We ran CHGNet 0.3.0 (machine-learned potential) on Ga5As4Sb in Imm2 and found that its volume is 24.9 Å3/atom.

When titanium orthosilicate in P-3m1, #164 is calculated with DFT-PBE, the volume is 20.6 Å3/atom.

When NbWGeSi3 in Cm (at 8 GPa) is calculated with MACE-MPA-0 (machine-learned potential), the volume is 13.9 Å3/atom.

When SrSc2B2O7 in R32, #155 is calculated with DFT-r2SCAN, the volume is 16.6 Å3/atom.